formula & system & method & remark & result \\
\hline
polar Pca2₁ HfO2 with cation-site fractions of 6.25% La and 6.25% Ta & film orientation (001), biaxial strain 0%, one Hf28La2Ta2O64 SQS, switching path: uniform, polar ↔ spacer layer swap & HSE06 on r2SCAN+rVV10 geometries & not checked against measurements & switching barrier 57.1 meV per formula unit \\
SiH2(NHtBu)2 adsorbed on Si(110), with one H on each top Si atom & coverage 0.60 per nm², intact & HSE06-D3//r2SCAN+rVV10 & not checked against measurements & adsorption energy (negative if bound) -0.63 eV \\
α-alumina & zinc–zinc defect pair (Zn_Al–Zn_Al), charge 0, spin 1, about Ci symmetry, nucleus: O with 3 Al at 1.83 to 1.94 Å and 1 Zn at 1.93 Å, 2.82 Å from the atom with the most spin, mean of 2 alike & HSE06 & HSE06, which gave the structure, may spread the hole too far & net p spin on the atom (in its PAW sphere) 0.066 electrons \\
the reaction Ru(acac)2(CO)2* → Ru(CH3C(O)CHC(CH2)O)(acac)(CO)2* + H* on Ru(10-15) precovered with 10.6 B per nm² & 1.69 nm² cell, acac: acetylacetonate & harmonic transition-state theory on optB88-vdW//rev-vdW-DF2 & the same calculation in rev-vdW-DF2 missed its lab check on clean surfaces' barriers; the search may have missed a lower arrangement of the layer; may be too fast, as any rise to the separated fragments isn't counted & log10 of the reaction probability per collision from the gas (300 °C) 0.0 \\
gaseous FeC8H28N2Si4 in the saturated vapor over solid Fe2(C4H14NSi2)4 (C4H14NSi2 has SMILES C[SiH](C)[N-][SiH](C)C) & molecular crystal, space group P-1, 1 formula unit per primitive cell & PBE0-D4//rev-vdW-DF2 & the same calculation in rev-vdW-DF2 missed its lab check on differences between like compounds; melting and decomposition are ignored; this method overstates metal-organics' vapor pressures, on average over tenfold; the crystal's bond lengths may be wrong, to judge by measurements & mole fraction (at the temperature where the vapor pressure is 1 Torr) 0.21 \\
bare ZrN(100) & etch step *NH2 + *NH → *N + NH3(g) (NH3 forming from NH2 and a neighbouring NH; once the site has reacted with 3 HCl), 1.36 nm² cell & rev-vdW-DF2//r2SCAN+rVV10 & not checked against measurements; a higher saddle may lie on the way; its electronic state is in doubt; the initial surface may have a lower form; the saddle covers only a later part of the step; the saddle covers only part of the step & reverse barrier (from the adsorbed products) 1.22 eV \\
pristine Al(111) & ordered monolayer of C6H6O (R-OH → RO* + ½ H2, R = phenyl), 4.84 × 10¹⁴ molecules/cm², 2 per cell & rev-vdW-DF2 & not checked against measurements; a thicker slab binds a little more weakly & reaction energy per molecule (from the uncoated surface and the gas, negative if favourable) -1.44 eV; reaction energy per area (from the uncoated surface and the gas, negative if favourable) -7.0 eV/nm² \\
layered hexagonal (held flat) AlN with Li on 8.33% of the cation sites and Hf on 16.7% of the cation sites & stress-free, one quasi-random Al36Hf8Li4N48 cell & LDA & not checked against measurements & energy relative to the wurtzite phase 60.9 meV per formula unit \\